Calculated properties

formula & case & functional & remark & result \\
\hline
a free-standing (101) film of 6 cation layers cut from tetragonal (P42/nmc) Hf0.5Zr0.5O2 & indexed on a 3.6 × 3.6 × 5.2 Å cell, Hf and Zr in alternate planes, bare, doped with 2 Gd for Hf and 1 O vacancy per 45 Å² cell, dopants in the second cation layer & one-shot HSE06 on r2SCAN+rVV10 orbitals and geometries & not checked against measurements & solution energy E_sol referenced to C-type Gd₂O₃ and monoclinic HfO₂ -0.778 eV per Gd \\
unsupported (101) nanosheet comprising 6 cationic layers of t-ZrO₂ (P42/nmc) & both faces clean, 1 O vacancy and 2 substitutional Gd (Zr site, mid-film) per 45 Å² cell, (hkl) in the 3.6 × 3.6 × 5.2 Å setting & r2SCAN on r2SCAN+rVV10 geometries & not checked against measurements; the doped film is only metastable & solution energy E_sol referenced to C-type Gd₂O₃ and monoclinic ZrO₂ -0.166 eV per Gd; absolute change in vacuum-level offset upon doping 0.05 eV \\